First-principles data

1. tetragonal AuRh2La2 (P4/mbm): DFT (r2SCAN) interband ε2 at 0.5 eV 38, interband ε2 at 0.75 eV 28, interband ε2 at 1 eV 32, interband ε2 at 1.25 eV 29, interband ε2 at 1.5 eV 29, interband ε2 at 2 eV 25
2. tetragonal diiron arsenide (P4/nmm): DFT (r2SCAN) interband ε2 at 0.5 eV 47, interband ε2 at 0.75 eV 38, interband ε2 at 1 eV 32, interband ε2 at 1.25 eV 30, interband ε2 at 1.5 eV 24, interband ε2 at 2 eV 17
3. tetragonal Au2YSr (P4/mmm): DFT (r2SCAN) interband ε2 at 3 eV 10, interband ε2 at 5 eV 5.8
4. MnRhGe (P63/mmc): DFT (r2SCAN) interband ε2 at 0.5 eV 22, interband ε2 at 0.75 eV 14, interband ε2 at 1 eV 9.7, interband ε2 at 1.25 eV 12, interband ε2 at 1.5 eV 16, interband ε2 at 2 eV 15
5. monoclinic Sn2AuSr (P2_1/m): DFT (r2SCAN) interband ε2 at 3 eV 15, interband ε2 at 5 eV 5.3
6. trigonal Bi2Pd4Ba3As2 (P-3m1): r²SCAN+rVV10 interband ε2 at 3 eV 5.0, interband ε2 at 5 eV 7.6
7. orthorhombic Sn5Ga3 (Cmmm): DFT (r2SCAN) interband ε2 at 3 eV 7.9, interband ε2 at 5 eV 1.5
8. tetragonal Pd12Hf3Mg (P4/mmm): DFT (r2SCAN) interband ε2 at 0.5 eV 31, interband ε2 at 0.75 eV 13, interband ε2 at 1 eV 6.6, interband ε2 at 1.25 eV 9.1, interband ε2 at 1.5 eV 14, interband ε2 at 2 eV 32
9. orthorhombic Sc3ON2 (Immm): DFT (r2SCAN) interband ε2 at 3 eV 0.27, interband ε2 at 5 eV 3.5
10. rhombohedral Bi2ScCa (R-3m): r²SCAN+rVV10 interband ε2 at 0.5 eV 9.0, interband ε2 at 0.75 eV 19, interband ε2 at 1 eV 17, interband ε2 at 1.25 eV 12, interband ε2 at 1.5 eV 13, interband ε2 at 2 eV 11
11. ScGa4 (Imma): DFT (r2SCAN) interband ε2 at 0.5 eV 117, interband ε2 at 0.75 eV 86, interband ε2 at 1 eV 63, interband ε2 at 1.25 eV 66, interband ε2 at 1.5 eV 60, interband ε2 at 2 eV 38
12. rhombohedral Zn2Cu7Mg3 (R-3m): DFT (r2SCAN) interband ε2 at 3 eV 7.1, interband ε2 at 5 eV 4.0
13. tetragonal PdNdSb2 (P4/nmm): DFT (r2SCAN) interband ε2 at 0.5 eV 94, interband ε2 at 0.75 eV 47, interband ε2 at 1 eV 34, interband ε2 at 1.25 eV 24, interband ε2 at 1.5 eV 15, interband ε2 at 2 eV 9.8
14. orthorhombic In4Pd2MgSr (Amm2): DFT (r2SCAN) interband ε2 at 3 eV 12, interband ε2 at 5 eV 4.2
15. tetragonal Al4RhSc5 (P4/mmm): DFT (r2SCAN) interband ε2 at 0.5 eV 22, interband ε2 at 0.75 eV 16, interband ε2 at 1 eV 15, interband ε2 at 1.25 eV 22, interband ε2 at 1.5 eV 32, interband ε2 at 2 eV 27
16. orthorhombic Ni3Pr2Ge5 (Ibam): DFT (r2SCAN) interband ε2 at 0.5 eV 77, interband ε2 at 0.75 eV 56, interband ε2 at 1 eV 34, interband ε2 at 1.25 eV 26, interband ε2 at 1.5 eV 23, interband ε2 at 2 eV 20